Calculated properties

With r2SCAN, we obtain for AlInPAs (P3m1) (remark: without LO-TO splitting) a highest optical phonon frequency at Γ of 431 cm⁻¹.

With HSE06, we obtain for Cu2ThSr2S5 (C2/m) (remark: without LO-TO splitting) a highest optical phonon frequency at Γ of 332 cm⁻¹.

Calculations on In4Rb (I4/mmm) with PBEsol yield an electrical resistivity at 300 K of 20.8 μΩ-cm.

With PBEsol+U, we obtain for SnHgCuNaSe4 (I-4) (biaxially strained by +1.2% in the (110) plane) (remark: doubtful: the gap is so narrow that the bands may be crossed or inverted) a calculated bandgap energy of 0.02 eV.

Calculations on Pb7Se6Te (R3m) with PBEsol yield a formation energy of -0.29 eV atom⁻¹.

With PBEsol, we obtain for MoSi2-type Au2Al (I4/mmm) (-1% biaxial strain in the (001) plane) (remark: without LO-TO splitting) a highest optical phonon frequency at Γ of 210 cm⁻¹.

Calculations on Ga3InP4 (P-43m) (constrained to the InGa3As4 lattice) with SCAN yield a calculated minimum direct band gap of 0.873 eV.

With HISS, we obtain for monoclinic Cu2GeS3 (Cc) (+1.6% [001] uniaxial strain) an atomic volume of 18.5 Å³/atom.